DFT results

Crystal	Space group	System	Functional	Result
cubic AlCo₂Mn	Fm3̄m, cubic	+1.5% equibiaxial strain in (001), other strain components zero	PBEsol+DMFT	largest local d moment surviving at long times in the paramagnet 3.237 μB; max. d-shell μ_inst 3.461 μB
tetragonal Mo₅Si₂V	P4̄m2, tetragonal	-	DFT-r2SCAN	volumetric mass density 8.516 g/cm^3; mean nearest-neighbour distance 2.484 Å; lattice parameter a 4.881 Å; c-axis length 4.803 Å; average Si-site bond length (12 nearest neighbors) 2.714 Å
tetragonal CoCu₈	I4/mmm, tetragonal	-	DFT-HSE06	calculated electronic band gap 0.00 eV
CaSeO3	P21/c	+1.5% biaxial strain in the (010) plane	r2SCANh	calculated minimum direct energy gap 5.778 eV